Computed values

With HSE06 on r2SCAN geometries, we obtain for an O atom (bonded to 1 In and 2 Ga; to 2 In and 2 Ga without the defect; 2.45 Å from the defect) at an O vacancy holding two H (charge +2; as one H on metal and a hydroxyl; the missing O was bonded to 1 In and 2 Ga; nearest metals In at 2.0 Å, Ga at 2.2 Å, Ga at 2.2 Å, Ga at 3.2 Å and In at 3.3 Å) in amorphous ternary oxide containing indium and gallium in a mole ratio of 1 to 1 (remark: such values missed their lab check; a learned potential made the glass; the structure isn't a minimum in HSE06) a ¹⁷O quadrupole coupling constant (C_Q) of 4.08 MHz.
With r2SCAN meta-GGA, we obtain for an O atom (bonded to 1 In and 2 Ga at 1.86 to 2.12 Å) in amorphous InGaZnO4 of low density (4.75 g/cm³) (defect-free, quenched sample 6) (remark: such values missed their lab check; a learned potential made the glass) a ¹⁷O quadrupole coupling constant (C_Q) of 5.10 MHz and a ηQ of 0.26.
With HSE06 on r2SCAN geometries, we obtain for an O atom (bonded to 2 In and 1 Ga; 2.78 Å from the defect) at an O vacancy holding one H (charge +1; as H on metal; the missing O was bonded to 1 In, 2 Ga and 1 Zn; nearest metals Ga at 1.8 Å, In at 2.0 Å, Ga at 2.5 Å, Zn at 2.6 Å and Ga at 3.7 Å) in amorphous InGaZnO_x (In/Ga/Zn molar ratio 1/2/1) (remark: such values missed their lab check; a learned potential made the glass) a ¹⁷O quadrupole coupling constant (C_Q) of 5.04 MHz.
Calculations on an O atom (bonded to 3 In and 1 Ga; 2.85 Å from the defect) at an O vacancy holding two H (charge 0; as two H on metals; the missing O was bonded to 1 In and 2 Ga; nearest metals Ga at 1.9 Å, Ga at 2.0 Å, In at 2.3 Å, In at 3.2 Å and Ga at 3.2 Å) in amorphous In-Ga oxide (In:Ga = 3:1) with LAK on r2SCAN geometries (remark: such values missed their lab check; a learned potential made the glass) yield a ¹⁷O quadrupole coupling constant (C_Q) of -1.32 MHz.
Calculations on an O atom (bonded to 1 Ga and 3 Zn; 3.74 Å from the defect) at interstitial H (charge -1; as a hydroxyl; nearest metals Zn at 2.4 Å, Zn at 2.5 Å, In at 2.5 Å, Zn at 2.5 Å and In at 2.9 Å) in amorphous InGaZnO_x (In/Ga/Zn molar ratio 5/1/6) with HSE06 on r2SCAN geometries (remark: such values missed their lab check; a learned potential made the glass; metals trap two of the electrons, and in HSE06 such forms are almost never as stable as charge +1; includes a lasting rearrangement of the glass) yield a ¹⁷O quadrupole coupling constant (C_Q) of -3.16 MHz.
With r2SCAN meta-GGA, we obtain for an O atom (bonded to 3 In and 1 Zn; to 2 In and 1 Zn without the defect; 3.56 Å from the defect) at interstitial H (charge -1; as a hydroxyl; nearest metals Zn at 2.3 Å, In at 2.4 Å, In at 2.7 Å, In at 2.8 Å and In at 3.0 Å) in amorphous InGaZnO_x (In/Ga/Zn molar ratio 3/1/2) (remark: such values missed their lab check; a learned potential made the glass; metals trap two of the electrons, and in HSE06 such forms are almost never as stable as charge +1; includes a lasting rearrangement of the glass; the sign means little, as η is near 1) a ¹⁷O quadrupole coupling constant (C_Q) of 1.70 MHz and a ηQ of 0.95.
Calculations on an O atom (bonded to 4 In at 2.05 to 2.44 Å) in amorphous In-Zn oxide (In:Zn = 2:1) (defect-free, quenched sample 2) with HSE06 on r2SCAN geometries (remark: such values missed their lab check; a learned potential made the glass) yield a ¹⁷O quadrupole coupling constant (C_Q) of 1.65 MHz.
Calculations on an O atom (bonded to 3 Ga at 1.84 to 2.07 Å) in amorphous ternary oxide containing indium and gallium in a mole ratio of 1 to 2 (defect-free, melt-quenched sample 1) with r2SCAN with semicore states (remark: such values missed their lab check; a learned potential made the glass) yield a ¹⁷O quadrupole coupling constant (C_Q) of -5.80 MHz.
With LAK on r2SCAN geometries, we obtain for an O atom (bonded to 2 Ga and 1 Zn at 1.83 to 1.92 Å) in amorphous In-Ga-Zn oxide (In:Ga:Zn = 1:4:1) (defect-free, quenched sample 1) (remark: such values missed their lab check; a learned potential made the glass) a ¹⁷O quadrupole coupling constant (C_Q) of 4.57 MHz.
With r2SCAN meta-GGA, we obtain for an O atom (bonded to 2 In and 2 Zn; 2.69 Å from the defect) at interstitial H (charge -1; as a hydroxyl; nearest metals In at 2.3 Å, Zn at 2.4 Å, Zn at 2.6 Å, In at 2.7 Å and Zn at 2.7 Å) in amorphous ternary oxide containing indium and zinc in a mole ratio of 1 to 3 (remark: such values missed their lab check; a learned potential made the glass; it may ionize in a larger cell; metals trap two of the electrons, and in HSE06 such forms are almost never as stable as charge +1) a ¹⁷O quadrupole coupling constant (C_Q) of 2.61 MHz and a ηQ of 0.72.
With r2SCAN meta-GGA, we obtain for an O atom (bonded to 1 In and 3 Zn; 3.94 Å from the defect) at interstitial H (charge +1; as a hydroxyl; nearest metals Zn at 2.3 Å, Zn at 2.4 Å, In at 2.7 Å, In at 2.8 Å and Ga at 2.9 Å) in amorphous InGaZnO_x (In/Ga/Zn molar ratio 4/2/3) (remark: such values missed their lab check; a learned potential made the glass; the structure isn't a minimum in HSE06; includes a lasting rearrangement of the glass) a ¹⁷O quadrupole coupling constant (C_Q) of -1.46 MHz and a ηQ of 0.65.
Calculations on an O atom (bonded to 4 In at 2.11 to 2.24 Å) in amorphous-phase In2O3 (defect-free, melt-quenched sample 2) with LAK on r2SCAN geometries (remark: such values missed their lab check; a learned potential made the glass) yield a ¹⁷O quadrupole coupling constant (C_Q) of 2.28 MHz.
Calculations on an O atom (bonded to 2 Ga and 1 Zn; 3.97 Å from the defect) at interstitial H (charge +1; as a hydroxyl; nearest metals Ga at 2.4 Å, Ga at 2.5 Å, Ga at 2.8 Å, Ga at 2.8 Å and In at 3.2 Å) in amorphous InGaZnO_x (In/Ga/Zn molar ratio 2/3/1) with LAK on r2SCAN geometries (remark: such values missed their lab check; a learned potential made the glass) yield a ¹⁷O quadrupole coupling constant (C_Q) of 3.51 MHz.
With r2SCAN meta-GGA, we obtain for an O atom (bonded to 3 In and 1 Zn at 2.06 to 2.19 Å) in amorphous InGaZnO_x (In/Ga/Zn molar ratio 1/1/2) (defect-free, melt-quenched sample 3) (remark: such values missed their lab check; a learned potential made the glass) a ¹⁷O quadrupole coupling constant (C_Q) of 1.34 MHz and a ηQ of 0.34.
With r2SCAN meta-GGA, we obtain for an O atom (bonded to 4 Zn; 3.30 Å from the defect) at an O vacancy holding one H (charge -1; as H on metal; the missing O was bonded to 4 Zn; nearest metals Zn at 1.8 Å, Zn at 1.9 Å, Zn at 2.1 Å, Zn at 2.7 Å and Zn at 3.1 Å) in amorphous In-Zn oxide (In:Zn = 1:5) (remark: such values missed their lab check; a learned potential made the glass; it may ionize in a larger cell; metals trap two of the electrons, and in HSE06 such forms are almost never as stable as charge +1) a ¹⁷O quadrupole coupling constant (C_Q) of 1.82 MHz and a ηQ of 0.86.
With r2SCAN meta-GGA, we obtain for an O atom (bonded to 3 In at 2.06 to 2.11 Å) in amorphous InGaZnO_x (In/Ga/Zn molar ratio 4/1/1) (defect-free, melt-quenched sample 3) (remark: such values missed their lab check; a learned potential made the glass) a ¹⁷O quadrupole coupling constant (C_Q) of 4.45 MHz and a ηQ of 0.74.
Calculations on an O atom (of a hydroxyl; neighbours Ga at 1.90 Å (which has 4 O), Zn at 1.99 Å (4 O); H at 0.966 Å; 0.97 Å from the defect) at interstitial H (charge +1; as a hydroxyl; nearest metals Ga at 2.4 Å, Zn at 2.5 Å, Zn at 2.6 Å, Zn at 3.1 Å and Ga at 3.2 Å) in amorphous In-Ga-Zn oxide (In:Ga:Zn = 5:1:3) with r2SCAN meta-GGA (remark: such values missed their lab check; a learned potential made the glass; includes a lasting rearrangement of the glass; the sign means little, as η is near 1) yield a ¹⁷O quadrupole coupling constant (C_Q) of 7.10 MHz and a ηQ of 0.97.
With r2SCAN with semicore states, we obtain for an O atom (bonded to 3 In and 1 Ga at 2.00 to 2.23 Å) in amorphous InGaZnO_x (In/Ga/Zn molar ratio 3/2/1) (defect-free, melt-quenched sample 2) (remark: such values missed their lab check; a learned potential made the glass) a ¹⁷O quadrupole coupling constant (C_Q) of -2.34 MHz.
With LAK on r2SCAN geometries, we obtain for an O atom (bonded to 2 In and 1 Ga; 2.66 Å from the defect) at an O vacancy holding one H (charge +1; as H on metal; the missing O was bonded to 1 In and 2 Ga; nearest metals Ga at 1.8 Å, In at 2.1 Å, Ga at 2.8 Å, Ga at 3.2 Å and Ga at 3.2 Å) in amorphous InGaZnO_x (In/Ga/Zn molar ratio 1/3/2) (remark: such values missed their lab check; a learned potential made the glass) a ¹⁷O quadrupole coupling constant (C_Q) of 5.70 MHz.
With r2SCAN with semicore states, we obtain for an O atom (bonded to 3 Zn at 1.83 to 1.89 Å) in amorphous InGaZnO_x (In/Ga/Zn molar ratio 1/3/6) (defect-free, melt-quenched sample 3) (remark: such values missed their lab check; a learned potential made the glass) a ¹⁷O quadrupole coupling constant (C_Q) of 5.02 MHz.
With r2SCAN with semicore states, we obtain for an O atom (bonded to 3 Ga at 1.91 to 2.01 Å) in amorphous-phase Ga2O3 (defect-free, melt-quenched sample 3) (remark: such values missed their lab check; a learned potential made the glass) a ¹⁷O quadrupole coupling constant (C_Q) of 5.07 MHz.
With HSE06 on r2SCAN geometries, we obtain for an O atom (bonded to 2 In and 2 Zn; 3.72 Å from the defect) at an O vacancy holding two H (charge +2; as one H on metal and a hydroxyl; the missing O was bonded to 4 In; nearest metals In at 2.0 Å, In at 2.3 Å, In at 2.4 Å, In at 2.7 Å and In at 3.6 Å) in amorphous InGaZnO_x (In/Ga/Zn molar ratio 2/1/1) (remark: such values missed their lab check; a learned potential made the glass) a ¹⁷O quadrupole coupling constant (C_Q) of -2.90 MHz.
Calculations on an O atom (bonded to 2 In and 2 Ga; 3.46 Å from the defect) at interstitial H (charge -1; as a hydroxyl; nearest metals Zn at 2.2 Å, In at 2.5 Å, In at 2.6 Å, Ga at 2.7 Å and Zn at 2.7 Å) in amorphous InGaZnO_x (In/Ga/Zn molar ratio 2/2/1) with r2SCAN meta-GGA (remark: such values missed their lab check; a learned potential made the glass; metals trap two of the electrons, and in HSE06 such forms are almost never as stable as charge +1; includes a lasting rearrangement of the glass) yield a ¹⁷O quadrupole coupling constant (C_Q) of 3.07 MHz and a ηQ of 0.37.